crystal; case; theory; remark; result
SiCl₂CH₂CHCH₂ adsorbate on CoSi₂(111), Si-terminated; -; optB88-vdW//rev-vdW-DF2; the same calculation in rev-vdW-DF2 missed its lab check; formation energy (against CH4(g), SiH4(g), HCl(g) and H2(g)) -0.14 eV
amorphous In-Ga-Zn oxide (In:Ga:Zn = 5:1:6); "H atom (neighbours Zn at 1.60 Å (which has 3 O), Zn at 1.69 Å (4 O); nearest O at 2.27 and 2.57 Å) at an O vacancy holding one H (charge 0; as H on metal; the missing O was bonded to 2 In and 2 Zn; nearest metals In at 1.8 Å, In at 2.0 Å, In at 2.5 Å, Zn at 2.5 Å and Zn at 2.8 Å)"; r2SCAN; "not checked against measurements; a learned potential made the glass; it may ionize in a larger cell; this form is never the stable one in HSE06"; "isotropic ¹H hyperfine coupling 72.5 MHz; principal ¹H hyperfine value (smallest in size) 71.0 MHz; principal ¹H hyperfine value (middle in size) 71.1 MHz; principal ¹H hyperfine value (largest in size) 75.3 MHz"